First-principles data

When a two-dimensional crystal of Bi2InSbTe6 is calculated with MS2 (remark: doubtful), the E_vac − E_CBM is 4.72 eV.